r²SCAN predicts that Sr8Bi3SbO2 (space group #38) (remark: doubtful: a reported test of magnetic order or of stability may not show what is said of it) has a ΔH_mix relative to Sr4Bi2O (I4/mmm) and Sr4Sb2O (I4/mmm) of -1.325 meV per atom.